Simulation summary

* gas-phase electron-impact dissociative ionization PO2H + e⁻ → H⁺ + PO2 + 2e⁻: B2GP-PLYP-D3(BJ)//ωB97X-D3(BJ) (remark: not checked against measurements) Eth (thermochemical, 0 K) 16.92 eV